Calculated properties

formula  space group  case  functional  result
Ti2CuAl3 (10-10) surface  P6_3/mmc, #194  13.3 Å film  r2SCAN meta-GGA  DOS near E_F (about ±0.2 eV) 0.548 states/eV per atom; DOS spin polarization near E_F -26.22 %; maximum spin magnetic moment on a single atom 0.866 Bohr magnetons
HfTi2C2N  P3m1, #156  neutral missing carbon atom (v_C) (next to 6 Ti), 54-atom cell, from the pure elements  PET-MAD-S 1.6 (machine-learned potential)  ΔE_f 1.48 eV